1. a free-standing (101) film of 8 cation layers cut from tetragonal (P42/nmc) ZrO2, indexed on a 3.6 × 3.6 × 5.2 Å cell, with 4 × (O replaced by 2 F) on each face per 45 Å² cell: r²SCAN+rVV10 (remark: not checked against measurements; it may have no barrier to the lower form; only metastable) surface stress component parallel to the 7.19 Å lattice vector (positive = tensile) -3.10 N/m, surface stress perpendicular to the 7.19 Å cell edge (tensile positive) -1.29 N/m, absolute off-diagonal component of the surface stress tensor, with one axis along the 7.19 Å cell edge 0.05 N/m